Simulation summary

| Formula | System | Method | Remark | Result |
|---|---|---|---|---|
| substitutional Hf on the Si site near the Si(001) surface covered with HfO2 | 1.3 Å into the Si from interface 2, the lower (001) face of Si against HfO2, at a site bonded to 4 Si | TASK | one site in one model; one charge is only metastable; includes a wider rearrangement of the stack | ε(0/-1) − E_VBM, Si 1.20 eV; ε(0/-2) − E_VBM, Si 1.07 eV |
| interstitial oxygen near the HfSiO4/Si(001) heterointerface | 0.8 Å into the amorphous HfSiO4 from interface 2, the lower (001) face of Si against HfSiO4, bonded to 2 Hf at charge 0, bonded to 1 Hf + 1 Si at charge -2 | HISS | one site in one model; includes a wider rearrangement of the stack; the defect moves or rebonds away from this site; its depth differs with its charge; the same calculation in HSE06 missed its lab check | ε(0/-2) − E_VBM, Si 0.83 eV |
| regular Si-Si bond decorated with 2 Cl near the Si(001)/nitrided SiO2 interface | 1.2 Å into the Si from interface 1 | r2SCAN | one site in one model; one charge is only metastable; the defect moves or rebonds away from this site; the same calculation in HSE06 missed its lab check | ε(+1/0) − E_VBM, Si -0.67 eV; ε(0/-1) − E_VBM, Si 1.17 eV |
| V_Si(H)_3 complex in the near-interface region of Si4O5N2 on Si(001) | 3.4 Å into the Si from interface 1 | TASK | one site in one model; one charge is only metastable; the same calculation in HSE06 missed its lab check | ε(+1/0) − E_VBM, Si -0.13 eV |
| silicon vacancy close to the Si(001)/Si2N2O interface | 9.0 Å into the Si from interface 2, at a site bonded to 4 Si | TASK | one site in one model; the defect moves or rebonds away from this site; a broken-symmetry spin state; the same calculation in HSE06 missed its lab check | ε(0/-1) − E_VBM, Si 0.39 eV |
| interstitial H near the interface of Hf0.5Zr0.5O2/SiO2 on Si(001) | 0.7 Å into the amorphous SiO2 from interface 2, the first interface of SiO2 with Hf0.5Zr0.5O2, bonded to 1 O at charge +1, bonded to 1 Hf at charge -1 | TASK | one site in one model; one charge is only metastable; the H stays a proton, with its electrons on the stack's own atoms; the same calculation in HSE06 missed its lab check | ε(+1/0) − E_VBM, Si 2.51 eV |
| an N dangling bond (backed by two Si) near the interface of Si3N4 on Si(001) | 0.6 Å into the Si from interface 1 | r2SCAN | one site in one model; the same calculation in HSE06 failed its lab check | ε(0/-1) − E_VBM, Si 0.16 eV |
| interstitial H near the interface of Al2O3 on Si(001) | 0.1 Å into the Si from interface 1, the upper (001) face of Si against Al2O3, bonded to 1 O at charge +1, bonded to 1 Si at charge -1 | r2SCAN | one site in one model; the same calculation in HSE06 missed its lab check | ε(+1/0) − E_VBM, Si 0.31 eV; ε(0/-1) − E_VBM, Si 0.43 eV |